First-principles data

Si3Sn2Ge (Cm)
functional: r²SCAN
remark: doubtful: it includes the strain energy of another functional's geometry
mixing energy relative to SiGe and SiSn in the Cm structure: 5.665 meV atom⁻¹